DFT results

formula, symmetry, case, functional, remark, result
β-silicon nitride, "P6₃/m, #176", "hydrogen in an interstitial position, most stable configuration of each charge state", r2SCAN, not checked against measurements, "defect relaxation volume in charge state +1 at EF = E_VBM 2.0 Å^3; relaxation volume at charge +1, Fermi level at the bottom of the conduction band 4.4 Å^3; slope of defect formation energy vs. (001) biaxial tensile strain, charge state +1, Fermi level at VBM -74 meV/%; formation energy change per unit tensile strain under [100] uniaxial stress, q = +1, EF at the valence band maximum -21 meV/%"
4H-SiC, P63mc, "B on C's site next to B on Si's site, in its lowest form at each charge", r2SCAN, not checked against measurements, "defect relaxation volume in charge state -1 at EF = E_VBM -1.1 Å^3; relaxation volume at charge -1, Fermi level at the bottom of the conduction band -1.5 Å^3; slope of defect formation energy vs. (001) biaxial tensile strain, charge state -1, Fermi level at VBM 75 meV/%; strain derivative of the defect formation energy for uniaxial stress along [100] (tensile strain positive), charge state -1, EF at the VBM, minimum over defect orientations 15 meV/%; strain coefficient of the formation energy (tension positive) for uniaxial loading along [100] with free lateral relaxation, most positive over orientations, charge -1, Fermi level at EV 38 meV/%"
wurtzite GaN, P63mc, "interstitial Mo, in its lowest form at each charge", r2SCAN, not checked against measurements, "defect relaxation volume in charge state +2 at EF = E_VBM 18.9 Å^3; relaxation volume at charge +2, Fermi level at the bottom of the conduction band 30.4 Å^3; slope of defect formation energy vs. (001) biaxial tensile strain, charge state +2, Fermi level at VBM -449 meV/%; strain derivative of the defect formation energy for uniaxial stress along [100] (tensile strain positive), charge state +2, EF at the VBM, minimum over defect orientations -189 meV/%; strain coefficient of the formation energy (tension positive) for uniaxial loading along [100] with free lateral relaxation, most positive over orientations, charge +2, Fermi level at EV -133 meV/%"
aluminum, -, "zirconium–vacancy pair (V_Al–Zr_Al), in the lowest-energy configuration along its migration path", PBEsol, this method missed its lab check, relaxation volume ΔV_rel 1.5 Å^3
alpha-quartz silica, -, "vacancy–fluorine complex (V_Si–F_O), most stable configuration of each charge state", HSE06, depends on the cell's size; not checked against measurements, "defect relaxation volume in charge state -1 at EF = E_VBM -2.1 Å^3; relaxation volume at charge -1, Fermi level at the bottom of the conduction band -19.0 Å^3; slope of defect formation energy vs. (001) biaxial tensile strain, charge state -1, Fermi level at VBM -87 meV/%; strain derivative of the defect formation energy for uniaxial stress along [100] (tensile strain positive), charge state -1, EF at the VBM, minimum over defect orientations -71 meV/%; strain coefficient of the formation energy (tension positive) for uniaxial loading along [100] with free lateral relaxation, most positive over orientations, charge -1, Fermi level at EV -5 meV/%"
rutile tin dioxide, "P4₂/mnm, #136", "vacancy–aluminum complex (V_O–Al_Sn), most stable configuration of each charge state", HSEsol, not checked against measurements, "defect relaxation volume in charge state +2 at EF = E_VBM -5.0 Å^3; relaxation volume at charge +2, Fermi level at the bottom of the conduction band 12.1 Å^3"
wurtzite AlN, P63mc, "interstitial H next to interstitial N, in its lowest form at each charge", DD-r2SCAN, not checked against measurements, "defect relaxation volume in charge state +1 at EF = E_VBM 12.8 Å^3; relaxation volume at charge +1, Fermi level at the bottom of the conduction band 19.8 Å^3; slope of defect formation energy vs. (001) biaxial tensile strain, charge state +1, Fermi level at VBM -174 meV/%; strain derivative of the defect formation energy for uniaxial stress along [100] (tensile strain positive), charge state +1, EF at the VBM, minimum over defect orientations -99 meV/%; strain coefficient of the formation energy (tension positive) for uniaxial loading along [100] with free lateral relaxation, most positive over orientations, charge +1, Fermi level at EV -3 meV/%"
monoclinic gallium oxide, -, "vacancy–fluorine complex (V_Ga–F_O), most stable configuration of each charge state", DD-r2SCAN, not checked against measurements, defect relaxation volume for q = 0 -1.2 Å^3
monoclinic ZrO2, P21/c, "interstitial As, in the lowest form on its migration path", HSE06, not checked against measurements, "defect relaxation volume in charge state -1 at EF = E_VBM 10.3 Å^3; relaxation volume at charge -1, Fermi level at the bottom of the conduction band 10.9 Å^3"
m-hafnium oxide, -, "nitrogen–magnesium complex (N_O–Mg_Hf), most stable configuration of each charge state", r2SCAN, not checked against measurements, "defect relaxation volume in charge state +1 at EF = E_VBM 3.0 Å^3; relaxation volume at charge +1, Fermi level at the bottom of the conduction band 3.8 Å^3; slope of defect formation energy vs. (001) biaxial tensile strain, charge state +1, Fermi level at VBM -128 meV/%; formation energy change per unit tensile strain under [100] uniaxial stress, q = +1, EF at the valence band maximum -79 meV/%"
diamond cubic Si, Fd-3m, "B on Si's site next to a vacancy of Si, in the lowest form on its migration path", HSE06, a rival form or path lies close; the same calculation in r2SCAN missed its lab check, "defect relaxation volume in charge state -1 at EF = E_VBM -21.0 Å^3; relaxation volume at charge -1, Fermi level at the bottom of the conduction band -18.1 Å^3"
MgO, Fm-3m, "vacancy of Mg, in its lowest form at each charge", r2SCAN, not checked against measurements, "defect relaxation volume in charge state -2 at EF = E_VBM 4.2 Å^3; relaxation volume at charge -2, Fermi level at the bottom of the conduction band -15.4 Å^3; slope of defect formation energy vs. (001) biaxial tensile strain, charge state -2, Fermi level at VBM -61 meV/%; formation energy change per unit tensile strain under [110] uniaxial stress, q = -2, EF at the valence band maximum -29 meV/%"
diamond-cubic Ge, Fd-3m, "Hf on Ge's site, in its lowest form at each charge", HSE06, -, "defect relaxation volume for q = 0 15.2 Å^3; biaxial strain coefficient of the formation energy, (001) plane, tensile strain positive, charge state q = 0 -89 meV/%; strain derivative of the defect formation energy under uniaxial tension along [110], charge state 0 -44 meV/%"
zinc-blende SiGe, F-43m, "Mn on Si's site, an ordered alloy, in its lowest form at each charge", r2SCAN, not checked against measurements, "defect relaxation volume for q = 0 4.1 Å^3; lower bound over defect orientations of the formation energy change per unit tensile biaxial strain in the (001) plane, defect charge 0 -67 meV/%; largest (most positive or least negative) strain derivative of the formation energy among defect orientations, (001) biaxial tension, q = 0 -9 meV/%; lowest slope of formation energy vs. tensile strain among defect orientations, uniaxial stress along [110], charge 0 -32 meV/%; highest slope of formation energy vs. tensile strain among defect orientations, uniaxial stress along [110], charge 0 -4 meV/%"
θ-Al2O3, C2/m, "Ga on Al's site, in its lowest form at each charge", DD-r2SCAN, not checked against measurements, "defect relaxation volume for q = 0 2.3 Å^3; biaxial strain coefficient of the formation energy, (001) plane, tensile strain positive, charge state q = 0 -42 meV/%; strain derivative of the defect formation energy under uniaxial tension along [100], charge state 0 -11 meV/%"
CaF2-type cobalt disilicide, -, tin-on-silicon substitution, r2SCAN, not checked against measurements, "relaxation volume ΔV_rel 10.2 Å^3; dE_f/dε for biaxial strain in the (001) plane, tension positive -101 meV/%; slope of defect formation energy vs. axial tensile strain, uniaxial stress in the [100] direction -31 meV/%"